Calculated properties

atomic nitrogen on Co(0001) precovered with a monolayer of H at fcc hollow sites, coverage 1.19 per nm², reacted: NH (with H from the surface, on Co) by r2SCAN+rVV10 (remark: not checked against measurements; other products may be lower) → reactive adsorption energy from the gas (negative if exothermic) -4.75 eV
adsorbed O2 on clean TaC(100), coverage 0.78 per nm², reacted: split into 2 × O (on Ta), 1 O-O bond opened by rev-vdW-DF2 (remark: the same calculation in r2SCAN+rVV10 missed its lab check; other products may be lower) → reactive adsorption energy from the gas (negative if exothermic) -6.03 eV
C2H4 on the bare titanium (0001) surface, coverage 0.84 per nm², reacted: split into C2H2 (on Ti) and 2 × H (on Ti), 2 C-H bonds opened by rev-vdW-DF2 (remark: the same calculation in r2SCAN+rVV10 missed its lab check; the program warned about an electronic state; other products may be lower) → reactive adsorption energy from the gas (negative if exothermic) -4.37 eV
atomic N adsorbed on GaAs(110), with one OH on each top Ga and one H on each top As, coverage 0.74 per nm², reacted: NH (with H from the surface, on As and Ga) by ωB97M-V//r2SCAN+rVV10 (remark: not checked against measurements; the surface is metastable, as it has a lower form; other products may be lower) → reactive adsorption energy from the gas (negative if exothermic) -3.77 eV